V15Co in Cmmm, no. 65, neutral vanadium vacancy (Vac_V) (site 4 of 7), supercell of 32 atoms
functional: r2SCAN+rVV10
electronic density of states near the Fermi level (within about 0.4 eV): 1.340 states/eV per atom

Y3IrNi2Al3 in P-62m, no. 189
functional: SCAN
electronic density of states near the Fermi level (within about 0.4 eV): 0.751 states/eV per atom

Be2HgZnS4(010) surface in Cm, no. 8, slab thickness = 9.2 Å
functional: HSEsol
EA: 3.4 eV

trirutile Ta2VO6, sulfur atom occupying an oxygen lattice site (S_O) (site 2 of 2), substitution level 1/24
functional: DFT (PBEsol)
remark: not the ground state; doubtful: it includes the strain energy of another functional's geometry
substitutional energy: 4.5 eV

LaCo2(11-20) surface in P6/mmm, no. 191, slab thickness = 5.8 Å
functional: AM05
remark: doubtful: it includes the strain energy of another functional's geometry
specific surface energy: 1.9 J/m^2

MgZrRh(100) surface in P4/nmm, no. 129, slab thickness = 13.0 Å
functional: hybrid DFT (HSE06)
remark: doubtful: it includes the strain energy of another functional's geometry
specific surface energy: 1.8 J/m^2

ordered BaSe0.8Te0.2 in Immm, no. 71
functional: r2SCAN+D3(BJ)-ATM
remark: doubtful
CBM effective mass: 0.42 m0

MnHfSb2 in P-3m1, no. 164
functional: DFT (PBEsol)
bulk modulus B0: 74 GPa

orthorhombic antiperovskite Sr3SiO(001) surface, slab thickness = 3.5 Å
functional: r2SCAN+D4
ionization potential (IP): 2.5 eV

CrMo2Au12 in I4/m
functional: DFT (r2SCAN)
electronic density of states near the Fermi level (within about 0.4 eV): 0.554 states/eV per atom
spin polarisation in the vicinity of the Fermi level: 50.37 %
largest single-site spin moment (m_max): 3.881 Bohr magnetons
ΔE_mix vs. I4/m CrAu4 and I4/m MoAu4: -51.40 meV/atom

ordered Hf0.75Zr0.25Fe(110) surface in P4/mmm, no. 123, slab thickness = 8.8 Å
functional: DFT (r2SCAN)
spin polarisation in the vicinity of the Fermi level: -41.72 %
largest single-site spin moment (m_max): 2.356 Bohr magnetons

Li2RaSiS4 in I-42m, (100) surface, 6.6 Å film
functional: DFT (r2SCAN)
calculated direct band gap: 3.227 eV